crystal	space group	system	theory	remark	surface formation energy [J m-2]
CdZn4O5	P3m1, no. 156	(11-20) facet	DFT (r2SCAN)	-	0.95
K2TiF6	P-3m1	(10-11) surface	r²SCAN+U+rVV10	-	0.32
HoTiFe8Co3	Imm2	(110) surface	DFT (r2SCAN)	-	2.21
Y2Si3O3N4 melilite	-	(001) facet	DFT (r2SCAN)	may be polar	3.15
CuGa3P2Se2	Fmm2	(100) surface	DFT (r2SCAN)	-	0.62
TbAlSi2	P-3m1, no. 164	(10-12) facet	DFT (r2SCAN)	-	0.80
CaRhSn2	Cmcm, no. 63	(170) facet	DFT (r2SCAN)	-	0.82
Bi2GeTe4	R3m, no. 160	(11-20) facet	r²SCAN+rVV10	-	0.54